Computed values

transition state in the aqueous cleavage of the Hf-O bond of HfF3-OSi(OH)3 (a cluster model of a silicate of Hf) by OH⁻, 3 further explicit waters, etchant at 1 mol/L, hydrolysis; at this point: Hf-O breaks by B3LYP-D4/C-PCM -> Hf(central)–O(leaving) bond length 3.238 Å, unsigned wavenumber of the imaginary mode 74 cm-1